Simulation summary

Ca4AgAu3Pb8 in I-42m
functional: PBEsol
DOS near EF (about ±0.4 eV): 0.464 states/eV per atom
maximum phonon frequency at Γ (simulation cell): 178.4 cm-1
ΔE_mix vs. P4/nmm CaAgPb2 and P4/nmm CaAuPb2: -1.176 meV/atom

triclinic Ag3Mg2Sc3 in #2
functional: WC
DOS near EF (about ±0.4 eV): 0.891 states/eV per atom

BaSr3Cu2 in C2/m, Au substituting for Cu (site 2 of 2), 1 in 12
functional: r²SCAN
DOS near EF (about ±0.4 eV): 0.854 states/eV per atom

orthorhombic NbRu3Ta in #63
functional: PBEsol
DOS near EF (about ±0.4 eV): 0.724 states/eV per atom
ΔE_mix vs. I4/mmm Ta2Ru3 and I4/mmm Nb2Ru3: 0.038 meV/atom

cubic AlCr3 in #223, Al-site In, doped with 25% indium
functional: LDA
DOS near EF (about ±0.4 eV): 0.693 states/eV per atom

orthorhombic AsBa2Cu2P in #38
functional: AM05
DOS near EF (about ±0.4 eV): 0.202 states/eV per atom

Pd3Te4 in C2/m, neutral Pd vacancy (7-fold site), 28-atom cell
functional: PBEsol
DOS near EF (about ±0.4 eV): 0.513 states/eV per atom

Ti7Nb3Ga3Sb3 in P-62m, Al substituting for Sb, 1 in 6
functional: r²SCAN
DOS near EF (about ±0.4 eV): 0.776 states/eV per atom

SrMg6Al2 in P4/mmm, K substituting for Sr, 1 in 4
functional: rev-vdW-DF2
DOS near EF (about ±0.4 eV): 0.424 states/eV per atom

Mo8Rh4AlNi3 in I4/mmm
functional: PBEsol
DOS near EF (about ±0.4 eV): 0.868 states/eV per atom
Hill-averaged shear modulus GH: 111.3 GPa
Young's modulus E in the Hill approximation: 292.5 GPa
maximum phonon frequency at Γ (simulation cell): 404.0 cm-1
ΔE_mix vs. P4/mmm Mo2RhAl and P4/mmm Mo2RhNi: 11.05 meV/atom
νH: 0.314

monoclinic AlSr2Te4 in #11
functional: HSE06
DOS near EF (about ±0.4 eV): 0.048 states/eV per atom

rhombohedral Ba4O12Ru3Ta in #166
functional: r2SCAN+D3(BJ)
DOS near EF (about ±0.4 eV): 0.294 states/eV per atom
spin polarization around the Fermi energy: -73.42 %
max. atomic spin moment ms: 0.681 μB

cubic RhV7 in #229, Rh-site Pt, 1 in every 4 substituted
functional: PBEsol
DOS near EF (about ±0.4 eV): 1.192 states/eV per atom

monoclinic Ge5Te6 in #12, Ge-site Sb (site 1 of 3), 1 in every 15 substituted
functional: r²SCAN
DOS near EF (about ±0.4 eV): 0.472 states/eV per atom

orthorhombic FeNiO4Sn in #74, neutral Fe vacancy defect, periodic cell with 28 atoms
functional: HSE06
DOS near EF (about ±0.4 eV): 0.074 states/eV per atom
spin polarization around the Fermi energy: -100 %
total spin moment ms of the cell: 6 μB
max. atomic spin moment ms: 4.026 μB

orthorhombic FeMn2Sn in #63
functional: OFR2
DOS near EF (about ±0.4 eV): 0.743 states/eV per atom
spin polarization around the Fermi energy: 15.49 %
max. atomic spin moment ms: 1.826 μB

trigonal C5Si2TiW2 in #156, Si-site Ga (site 2 of 2), 1 in every 8 substituted
functional: r2SCAN+SOC
DOS near EF (about ±0.4 eV): 0.352 states/eV per atom

monoclinic AgGa10La2 in #12
functional: r²SCAN
DOS near EF (about ±0.4 eV): 0.283 states/eV per atom

hexagonal yttrium disilicide in #191, Si-site As, doped with 4.17% arsenic
functional: LAK
DOS near EF (about ±0.4 eV): 0.482 states/eV per atom

cubic IrSn2 in #225
functional: vdW-DF-C09
DOS near EF (about ±0.4 eV): 0.450 states/eV per atom

Sr2MgRhO6 in R-3, S substituting for O, 1 in 18
functional: PBEsol
remark: not the ground state; doubtful: the cell isn't fully relaxed
DOS near EF (about ±0.4 eV): 0.466 states/eV per atom
spin polarization around the Fermi energy: 2.82 %
total spin moment ms of the cell: 2.562 μB
max. atomic spin moment ms: 1.075 μB

rhombohedral N3Ti4 in #166, N-site S (site 2 of 2), 1 in every 12 substituted
functional: r²SCAN
remark: doubtful: the average over energy may be far from the value at the Fermi level itself, and can even change the other way
DOS near EF (about ±0.4 eV): 0.460 states/eV per atom

trigonal TaTiW in #156
functional: r²SCAN
DOS near EF (about ±0.4 eV): 1.053 states/eV per atom

orthorhombic Ni2YZn in #51
functional: rVV10
DOS near EF (about ±0.4 eV): 0.710 states/eV per atom

tetragonal Cu9Pd2Pt in #123, neutral Pt vacancy defect, periodic cell with 48 atoms
functional: HSE12
DOS near EF (about ±0.4 eV): 0.222 states/eV per atom

tetragonal AlNb2 in #140, neutral Nb vacancy defect, periodic cell with 24 atoms
functional: PBEsol
DOS near EF (about ±0.4 eV): 0.775 states/eV per atom

rhombohedral KS2Ti in #160
functional: r2SCAN+D3(BJ)
DOS near EF (about ±0.4 eV): 0.614 states/eV per atom

orthorhombic Hf4Sc3Zr4 in #71
functional: HSE03
DOS near EF (about ±0.4 eV): 1.117 states/eV per atom

NbCrPt6 in P4/mmm, V substituting for Cr, 1 in 4
functional: HSE06
DOS near EF (about ±0.4 eV): 0.339 states/eV per atom
spin polarization around the Fermi energy: 18.17 %
total spin moment ms of the cell: 13.35 μB
max. atomic spin moment ms: 3.606 μB

tetragonal Al3MgZr12 in #123
functional: PBEsol
DOS near EF (about ±0.4 eV): 0.882 states/eV per atom

hexagonal B3Ir in #194, neutral B vacancy defect (6-fold site), periodic cell with 32 atoms
functional: PBEsol
DOS near EF (about ±0.4 eV): 0.378 states/eV per atom

δ-AuSn in #194
functional: r2SCAN+rVV10
DOS near EF (about ±0.4 eV): 0.300 states/eV per atom